First-principles data

According to DFT (r2SCAN), Hf2Os4Ir2B (P4/mmm, #123) has a formation energy of -0.5 eV/atom. At the r2SCAN+U level, Ba2NbMoO6 (P4_2/mmc, #131) shows a largest atomic moment of 1.52 μB, a magnetisation of 0.00 T and a lead of parallel spins over the best other order of -208 meV per magnetic atom. At the PBE+U level, Mn7O8 (I4/mmm, #139) shows a net magnetic moment of 0.0 μB/atom. At the DFT (r2SCAN) level, TiFeGe (P-62m, #189) (no spin) shows a calculated band gap of 0.0 eV. According to DFT (r2SCAN), PuH3 (I4/mmm, #139) has a formation energy of -0.5 eV/atom. In experiments on PuH3 (phase not stated), the formation enthalpy is -33 kcal/mol (298 K). At the PBE+U level, MnMo2O7 (R-3, #148) shows a calculated band gap of 3.0 eV. According to DD-RSH-CAM with spin-orbit coupling, Ge2SeS (Pmn2_1, #31) has a calculated excess of the least direct gap over the band gap by DD-RSH-CAM of 0.15 eV. At the rev-vdW-DF2 level, SiTe2 (C222, #21) shows a formation energy of 0.0 eV/atom. According to DFT (PBE), Ti4Fe2As3 (Amm2, #38) has a largest atomic moment of 1.64 μB, a magnetisation of 0.00 T, a size of the spin polarisation at Fermi level of 0.0 % and a lead of parallel spins over the best other order of -36 meV per magnetic atom. At the DFT (r2SCAN) level, Pm4Bi2O9 (Cm, #8) shows a formation energy of -2.9 eV/atom. According to DFT (r2SCAN), Ir7Si (Fm-3m, #225) has a volume of 14 Å³/atom. At the DFT (r2SCAN) level, MnCrS2 (R-3m, #166) shows a formation energy of -0.9 eV/atom. At the r2SCAN+rVV10 level, Cs3TaTe5 (P6_3/m, #176) shows a density of 5.65 g/cm³, an energy above competing phases of 36 meV/atom, a cohesive energy of 3.47 eV/atom and a states at Fermi level of 0.47 per eV per atom. At the DFT (r2SCAN) level, Li7Ca2CuN4 (Imm2) shows a volume of 13 Å³/atom. According to r2SCAN+U, MnTcO3 (R-3, #148) has a density of 5.89 g/cm³. At the r2SCAN+U level, Fe2VO5F (Pmn2_1, #31) shows a largest atomic moment of 3.91 μB, a magnetisation of 0.00 T and a lead of parallel spins over the best other order of -124.9 meV per magnetic atom.